vacuum-separated Hf₀.₅Zr₀.₅O₂ (001) slab containing 6 cation planes and constructed from the non-centrosymmetric orthorhombic structure (space group Pca2_1), alternating hafnium and zirconium planes, polar c axis, 3 H₂O taken up for every 26 Å² of each face, faces designated by the polarization as cut by PBEsol on r2SCAN+rVV10 geometries (remark: not checked against measurements; the film left that phase as it relaxed, and what it became depends on the search) => surface excess energy per unit area relative to the parent crystal and gaseous H₂O at 0 K, averaged over both sides -0.439 J m-2, total energy referenced to the bulk monoclinic (P21/c) crystal and isolated H₂O molecules at T = 0 K -65.1 meV per cation
a free-standing (011) film of 8 cation layers cut from polar orthorhombic (Pca21) HfO2, polar axis c, bare, faces named by its polarization as cut by LDA on r2SCAN+rVV10 geometries (remark: not checked against measurements; the film left that phase as it relaxed, and what it became depends on the search) => surface excess energy per unit area relative to the parent crystal, averaged over both sides 1.616 J m-2, energy with respect to the bulk monoclinic (P21/c) phase 516.8 meV per cation, ΔE_vac (P+ surface minus P− surface) 0.00 eV
a free-standing (100) film of 6 cation layers cut from non-polar orthorhombic (Pbcn) ZrO2, indexed on a 5.0 × 5.6 × 5.2 Å cell, in-plane lattice relaxed, with areas as cut, bare by PBEsol on r2SCAN+rVV10 geometries (remark: not checked against measurements; the Pbcn crystal isn't quite a minimum; the film left that phase as it relaxed, and what it became depends on the search) => surface excess energy per unit area relative to the parent crystal, averaged over both sides 1.314 J m-2, energy with respect to the bulk monoclinic (P21/c) phase 557.5 meV per cation, magnitude of the vacuum-level offset between the two faces 0.27 eV